Relaxed structures from a DFT study of interstitial H in InAl3P4 (P-43m)

They can include metastable forms and reference structures, such as a clean host or a free molecule. Learned potentials proposed many of the starting structures, and made any amorphous part.

A periodic cell (Al18HIn6P24, net moment 1 μB), relaxed in DD-RSH-CAM with forces of up to 0.13 eV/Å left:
49
Lattice="-5.5794 -5.5794 5.5794 -5.5794 5.5794 5.5794 -5.5794 0 -11.1589" pbc="T T T"
P -7.065 -1.486 -9.579
Al -8.376 0.031 -8.331
P -9.694 -1.439 -7.009
P -7.035 1.464 -6.987
Al -8.33 -2.744 -5.575
In -11.164 -0.01 -5.555
In -5.572 0.006 -5.552
Al -8.354 2.787 -5.514
H -10.452 -4.853 -4.79
P -12.618 -1.439 -4.081
P -7.024 -1.44 -4.082
P -9.705 1.45 -4.093
P -9.623 -4.026 -4
Al -5.567 -2.782 -2.754
Al -13.939 0.03 -2.76
Al -8.362 0.018 -2.754
Al -2.79 0.026 -2.763
Al -5.572 2.794 -2.753
Al -11.187 -2.737 -2.707
Al -11.13 2.783 -2.741
P -15.19 -1.491 -1.455
P -7.023 -4.106 -1.409
P -4.108 -1.454 -1.43
P -9.69 -1.433 -1.409
P -12.598 1.462 -1.413
P -7.031 1.466 -1.422
P -9.69 4.125 -1.411
Al -8.366 -2.781 0.042
In -5.579 -0.014 0.006
Al -8.358 2.79 0.044
In -11.15 0.013 0.052
P -9.715 -4.112 1.475
P -12.604 -1.444 1.502
P -7.03 -1.443 1.483
P -4.129 1.439 1.463
P -9.691 1.459 1.502
P -7.035 4.126 1.495
Al -5.561 -2.765 2.806
Al -8.353 0.001 2.836
Al -5.558 2.785 2.812
Al -13.911 -0.009 2.867
P -7.062 -4.029 4.127
P -9.703 -1.447 4.158
P -7.025 1.462 4.163
In -6.166 4.987 5.02
Al -8.382 -2.765 5.631
In -11.167 -0.015 5.614
Al -8.372 2.788 5.63
P -9.719 1.443 7.065

A periodic cell (Al18HIn6P24, atomic moments summing to 0.5 μB), relaxed in r2SCAN:
49
Lattice="-5.5794 -5.5794 5.5794 -5.5794 5.5794 5.5794 -5.5794 0 -11.1589" pbc="T T T"
P -7.032 -1.449 -9.689
P -9.699 -1.446 -7.037
P -7.053 1.462 -7.022
Al -8.335 -2.753 -5.597
In -11.158 -0.008 -5.57
In -5.564 0.012 -5.593
Al -8.36 2.809 -5.562
P -9.693 -4.116 -4.179
P -12.593 -1.467 -4.1
P -7.022 -1.437 -4.117
P -9.698 1.46 -4.13
Al -5.56 -2.777 -2.792
Al -13.934 0.004 -2.791
Al -8.356 0.025 -2.789
Al -2.786 0.017 -2.791
Al -11.15 2.786 -2.786
Al -11.119 -2.813 -2.745
H -9.775 -4.168 -2.026
P -15.271 -1.452 -1.458
P -4.103 -1.444 -1.455
P -12.607 1.457 -1.451
P -7.015 1.467 -1.453
P -9.694 4.11 -1.452
P -7.003 -4.106 -1.447
P -9.688 -1.418 -1.448
Al -8.365 -2.78 -0.01
In -11.159 0.008 0.022
In -5.565 0.003 0
Al -8.354 2.791 0.004
P -9.698 -4.11 1.452
P -12.619 -1.433 1.479
P -7.021 -1.447 1.455
P -9.684 1.462 1.464
P -4.123 1.465 1.456
P -7.029 4.137 1.461
Al -11.15 -2.774 2.79
Al -5.564 -2.781 2.786
Al -13.963 0.039 2.826
Al -8.351 0.006 2.795
Al -2.795 0.015 2.792
Al -5.577 2.795 2.793
P -7.029 -4.11 4.124
P -9.683 -1.452 4.126
P -7.019 1.461 4.137
Al -8.357 -2.779 5.593
In -11.141 -0.002 5.579
Al -8.357 2.799 5.582
In -5.597 5.559 5.561
P -9.685 1.461 7.036
